DFT results

Q: What does r²SCAN on HSE06 geometries give for the complex formed by a hydrogen interstitial and an oxygen self-interstitial (H_i–O_i) in hexagonal La2O3 (charge 0, spin 1/2, about Cs symmetry, nucleus: O with 1 O at 2.02 Å and 4 La at 2.32 to 2.54 Å, with the most spin) (remark: this charge is never the stable one)?
A: The quadrupole coupling eQVzz/h of ¹⁷O is -7.05 MHz and the net spin on the atom (in its Voronoi cell) is 0.482 electrons.

Task: estimate the HSE06 on r²SCAN+rVV10 geometries result for wurtzite Al0.75Sc0.25N with Hf on 12.5% of the cation sites and compensating vacancies on 4.17% of the cation sites (stress-free, one quasi-random Al28Sc12Hf6N48 cell, lowest unconstrained path found for polarization reversal in 48 formula units).
Answer: calculated band gap (at the transition state) 3.19 eV

Q: What does LAK + Landauer transport give for the O-doped Σ9 (221)[1-10] symmetric tilt grain boundary in bcc Mo (interstitial, 1.12 solute atoms per nm²) (remark: the same calculation in r2SCAN missed its lab check on pure metals' clean boundaries; may not be converged)?
A: The specific resistance added to the clean boundary's is 0.018 fΩ m², the specific resistance is 0.962 fΩ m², the mean electron reflection probability is 52.6 % and the Landauer conductance per area is 0.5462 ×10¹⁵ S/m².

Task: estimate the B3LYP-D4/C-PCM with no outer waters result for aqueous [MoOF3(OH)2]²⁻ (octahedral, doublet).
Answer: O-H bond length of the most positive H 0.970 Å, zero-point energy 89.2 kJ/mol and coordination number of Mo 6